Simulation summary

orthorhombic Y2IrPdGa4 [Amm2, orthorhombic]; r2SCAN; interband part of Im ε(ω) at a photon energy of 3 eV: 13; interband part of Im ε(ω) at a photon energy of 5 eV: 10
rhombohedral BaSr3Al8 [R3m, rhombohedral]; r2SCAN; interband part of Im ε(ω) at a photon energy of 3 eV: 11; interband part of Im ε(ω) at a photon energy of 5 eV: 4.8
hexagonal PtAgZn6 [P-6m2, hexagonal]; r2SCAN; interband part of Im ε(ω) at a photon energy of 0.5 eV: 106; interband part of Im ε(ω) at a photon energy of 0.75 eV: 36; interband part of Im ε(ω) at a photon energy of 1 eV: 18; interband part of Im ε(ω) at a photon energy of 1.25 eV: 11; interband part of Im ε(ω) at a photon energy of 1.5 eV: 8.3; interband part of Im ε(ω) at a photon energy of 2 eV: 5.1
rhombohedral Y2NiRu3 [R-3m, rhombohedral]; r2SCAN; interband part of Im ε(ω) at a photon energy of 0.5 eV: 68; interband part of Im ε(ω) at a photon energy of 0.75 eV: 68; interband part of Im ε(ω) at a photon energy of 1 eV: 66; interband part of Im ε(ω) at a photon energy of 1.25 eV: 59; interband part of Im ε(ω) at a photon energy of 1.5 eV: 59; interband part of Im ε(ω) at a photon energy of 2 eV: 31
La4CoInBi [Cmcm]; r2SCAN; interband part of Im ε(ω) at a photon energy of 0.5 eV: 54; interband part of Im ε(ω) at a photon energy of 0.75 eV: 37; interband part of Im ε(ω) at a photon energy of 1 eV: 25; interband part of Im ε(ω) at a photon energy of 1.25 eV: 19; interband part of Im ε(ω) at a photon energy of 1.5 eV: 18; interband part of Im ε(ω) at a photon energy of 2 eV: 15
Cu2MnAl Heusler alloy [Fm-3m, cubic]; r2SCAN; interband part of Im ε(ω) at a photon energy of 0.5 eV: 10; interband part of Im ε(ω) at a photon energy of 0.75 eV: 9.3; interband part of Im ε(ω) at a photon energy of 1 eV: 8.0; interband part of Im ε(ω) at a photon energy of 1.25 eV: 18; interband part of Im ε(ω) at a photon energy of 1.5 eV: 16; interband part of Im ε(ω) at a photon energy of 2 eV: 5.5
rhombohedral NiCu3 [R-3m, rhombohedral]; r2SCAN; interband part of Im ε(ω) at a photon energy of 0.5 eV: 44; interband part of Im ε(ω) at a photon energy of 0.75 eV: 39; interband part of Im ε(ω) at a photon energy of 1 eV: 31; interband part of Im ε(ω) at a photon energy of 1.25 eV: 26; interband part of Im ε(ω) at a photon energy of 1.5 eV: 23; interband part of Im ε(ω) at a photon energy of 2 eV: 16
orthorhombic Y2ScTe [Amm2, orthorhombic]; r²SCAN+rVV10; interband part of Im ε(ω) at a photon energy of 0.5 eV: 46; interband part of Im ε(ω) at a photon energy of 0.75 eV: 38; interband part of Im ε(ω) at a photon energy of 1 eV: 37; interband part of Im ε(ω) at a photon energy of 1.25 eV: 25; interband part of Im ε(ω) at a photon energy of 1.5 eV: 20; interband part of Im ε(ω) at a photon energy of 2 eV: 17
monoclinic Ca2GaSi [P2_1/m, monoclinic]; r2SCAN; interband part of Im ε(ω) at a photon energy of 3 eV: 13; interband part of Im ε(ω) at a photon energy of 5 eV: 6.6
tetragonal La2ZnGa3Al4 [P-4m2, tetragonal]; r2SCAN; interband part of Im ε(ω) at a photon energy of 0.5 eV: 36; interband part of Im ε(ω) at a photon energy of 0.75 eV: 51; interband part of Im ε(ω) at a photon energy of 1 eV: 49; interband part of Im ε(ω) at a photon energy of 1.25 eV: 34; interband part of Im ε(ω) at a photon energy of 1.5 eV: 32; interband part of Im ε(ω) at a photon energy of 2 eV: 28
CuCoS4 [P2/m]; r2SCAN; interband part of Im ε(ω) at a photon energy of 3 eV: 8.5; interband part of Im ε(ω) at a photon energy of 5 eV: 5.4
rhombohedral PtZn6Ga12 [R-3, rhombohedral]; r2SCAN; interband part of Im ε(ω) at a photon energy of 0.5 eV: 160; interband part of Im ε(ω) at a photon energy of 0.75 eV: 108; interband part of Im ε(ω) at a photon energy of 1 eV: 86; interband part of Im ε(ω) at a photon energy of 1.25 eV: 66; interband part of Im ε(ω) at a photon energy of 1.5 eV: 48; interband part of Im ε(ω) at a photon energy of 2 eV: 33